Calculated properties

* monoclinic CsKIn<sub>2</sub>O<sub>2</sub> [Cm]: r²SCAN average K-site bond length (3 nearest neighbors) 2.875 angstrom